An O atom (neighbours In at 2.12 Å (which has 5 O), In at 2.22 Å (6 O), In at 2.26 Å (6 O), In at 2.26 Å (6 O); 2.33 Å from the defect) at an O vacancy (charge +2; the missing O was bonded to 2 In and 1 Ga; nearest metals Ga at 2.3 Å, In at 2.5 Å, In at 2.5 Å, Ga at 2.6 Å and In at 2.9 Å) in non-crystalline In-Ga oxide of metal composition In:Ga = 3:1 was studied in LAK ΔSCF on r²SCAN geometries (remark: not checked against measurements; a learned potential made the glass; without the cell's charged background, about 0.2 eV higher per unit of positive charge), where its O 1s core-level binding energy shift relative to the O average in the defect-free film equals 0.59 eV.
An O atom (neighbours Ga at 1.86 Å (which has 5 O), Ga at 1.87 Å (4 O), Zn at 1.92 Å (4 O); 3.73 Å from the defect) at interstitial H (charge -1; as H on metal; nearest metals Zn at 1.6 Å, Ga at 1.9 Å, Ga at 3.0 Å, Ga at 3.1 Å and Ga at 3.2 Å) in In-Ga-Zn oxide (amorphous, 1:2:1 metal atomic ratio) was studied in LAK ΔSCF on r²SCAN geometries (remark: not checked against measurements; a learned potential made the glass; usually not the lowest form at this charge; without the cell's charged background, about 0.2 eV higher per unit of positive charge), where its O 1s core-level binding energy shift relative to the O average in the defect-free film equals -0.51 eV.